Calculations on a C atom (in C10H25HfN2O; bonded to O and 3 C) of the adsorbed product of the step O-Hf(NEtMe)3* + tBuOH → O-Hf(NEtMe)2(OtBu)* + HNEtMe (earlier: Hf(NEtMe)4 binds at O-H and loses NEtMe as HNEtMe) on α-cristobalite SiO2(101) surface with 4.9 single silanol groups per nm² (coverage 0.61 per nm²) with HSE06 ΔSCF on r2SCAN+rVV10 geometries (remark: not checked against measurements; the product may have lower forms) yield a core-level C 1s binding-energy shift (relative to C bonded to O and 3 C in gaseous tBuOH) of -0.43 eV.

Calculations on a C atom (bonded to H and 2 C, and to Ir of the surface; C-C 1.43 to 1.48 Å, C-surface Ir 2.28 Å) of intact adsorbed CpH on bare Ir(111) surface (coverage 0.98 per nm²) with r2SCAN ΔSCF on r2SCAN+rVV10 geometries (remark: not checked against measurements) yield a core-level C 1s binding-energy shift (relative to C bonded to H and 2 C in gaseous CpH, 1.35 and 1.46 Å from its heavy neighbours, after adding the adsorbate-free surface's work function) of -0.62 eV, an initial-state part of the C 1s shift (relative to C bonded to H and 2 C in gaseous CpH, 1.35 and 1.46 Å from its heavy neighbours, after adding the adsorbate-free surface's work function) of 2.56 eV and a final-state (screening) part of the C 1s shift (relative to C bonded to H and 2 C in gaseous CpH, 1.35 and 1.46 Å from its heavy neighbours, after adding the adsorbate-free surface's work function) of -3.18 eV.

Calculations on a C atom (in C6H14NSi; bonded to H, N and 2 C; one of 2 alike) of reacted SiH3(NiPr2) (split into C6H14NSi (on O and Ru) and 3 × H (on Ru)) on Ru(0001), with a quarter layer of O in hcp hollows (2×2) (coverage 0.99 per nm²) with RPBE ΔSCF on r2SCAN+rVV10 geometries (remark: not checked against measurements; other products may be lower; the hole is probably overscreened in this small cell) yield a core-level C 1s binding-energy shift (relative to C bonded to H, N and 2 C in gaseous SiH3(NiPr2), after adding the adsorbate-free surface's work function) of -0.56 eV.

Calculations on a C atom (in C2H6N; bonded to 3 H and N; one of 2 alike) of reacted SiH(NMe2)3 (split into C4H13N2Si (on Si) and C2H6N (on Si)) on pristine p(2×2)-reconstructed Si(100) with buckled dimers (coverage 0.85 per nm²) with PBEsol ΔSCF on r2SCAN+rVV10 geometries (remark: not checked against measurements; other products may be lower) yield a ΔBE(C 1s) vs. C bonded to 3 H and N in SiH(NMe2)3(g) of -0.52 eV.

Calculations on a C atom (bonded to 3 H and C) of intact adsorbed acetic acid on fluorinated monoclinic HfO2(-111), with 18.3 F per nm² (coverage 0.76 per nm²) with r2SCAN ΔSCF on r2SCAN+rVV10 geometries (remark: not checked against measurements; the surface is metastable, as it has a lower form; a bond of the surface opens) yield a ΔBE(C 1s) vs. C bonded to 3 H and C in AcOH(g) of 0.34 eV, an initial-state C 1s binding energy shift with respect to C bound to 3 H and another C in gaseous AcOH of 1.34 eV and a C 1s final-state shift vs. C with 3 H and one C as nearest neighbors in AcOH vapor of -1.00 eV.

With PBEsol ΔSCF on r2SCAN+rVV10 geometries, we obtain for a C atom (in CH3; bonded to 3 H, and to Ga of the surface) of reacted AlMe3 (split into C2H6Al (on O) and CH3 (on Ga)) on amorphous InGaZnO4 with 6.9 OH groups/nm² (coverage 0.86 per nm²) (remark: not checked against measurements; one small patch, and a learned potential made the glass; the surface is metastable, as it has a lower form; other products may be lower) a C 1s XPS chemical shift vs. gas-phase Al(CH3)3 (its C bonded to 3 H and Al) of -1.03 eV.

Calculations on a C atom (bonded to 3 H and S) of intact adsorbed MeSH on bare W(110) (coverage 0.88 per nm²) with PBEsol ΔSCF on r2SCAN+rVV10 geometries (remark: not checked against measurements; at best metastable, as a reacted form is lower) yield a core-level C 1s binding-energy shift (relative to C bonded to 3 H and S in gaseous MeSH, after adding the adsorbate-free surface's work function) of -1.71 eV.

Calculations on a C atom (bonded to H, C and S; C-C 1.39 Å, C-S 1.70 Å) of intact adsorbed thiophene on clean α-Al2O3(0001) surface (coverage 0.73 per nm²) with PBEsol ΔSCF on r2SCAN+rVV10 geometries (remark: not checked against measurements) yield a core-level C 1s binding-energy shift (relative to C bonded to H, C and S in gaseous thiophene) of 0.17 eV.

With PBEsol ΔSCF on r2SCAN+rVV10 geometries, we obtain for a C atom (in C6H16NSi; bonded to 3 H and C; one of 4 alike) of reacted SiH3(NiPr2) (split into C6H16NSi (on Mo) and H (on Mo)) on bare Mo(110) (coverage 0.89 per nm²) (remark: not checked against measurements; other products may be lower; a charge-transfer final state, so the main line may lie higher) a C 1s CLS (reference: C bonded to 3 H and C in SiH3(NiPr2) gas, adsorbate-free surface WF added) of -1.03 eV.

With PBEsol ΔSCF on r2SCAN+rVV10 geometries, we obtain for a C atom (bonded to H and 2 C) of intact adsorbed acetylacetone (enol) on bare Al(111) surface (coverage 0.91 per nm²) (remark: not checked against measurements) a core-level C 1s binding-energy shift (relative to C bonded to H and 2 C in gaseous Hacac, after adding the adsorbate-free surface's work function) of -1.93 eV.

With HSE06 ΔSCF on r2SCAN+rVV10 geometries, we obtain for a C atom (in C7H9Ru; bonded to 3 C and Ru) of the adsorbed product of the step N-H* + Ru(EtCp)2 → N-Ru(EtCp)* + EtCpH on β-Si3N4 (0001) with surface densities of 6.0 nm⁻² for NH2 and 6.0 nm⁻² for NH (coverage 0.67 per nm²) (remark: not checked against measurements; the product may have lower forms) a core-level C 1s binding-energy shift (relative to C bonded to 3 C and Ru in gaseous Ru(EtCp)2) of -0.91 eV.

With r2SCAN ΔSCF on HSE06 geometries, we obtain for a C atom (bonded to 4 Si at 1.82 to 1.87 Å; 2.6 Å from the defect's centre; 1.5 Å into the 4H-SiC from the interface at the Si face (0001) of 4H-SiC) at a C dangling bond (backed by three Si, a C adatom on the hollow site) (charge 0; spin moment 1 μB; 0.4 Å into the amorphous SiO2 from the interface at the Si face (0001) of 4H-SiC) in a stack of SiO2/4H-SiC stack with (0001) and (000-1) interfaces (model 3) (remark: atoms' shifts narrowly missed their lab check; one small model of the interface; the mean of any spin-split line) a C 1s core-level shift relative to the mean binding energy inside defect-free 4H-SiC of -0.53 eV.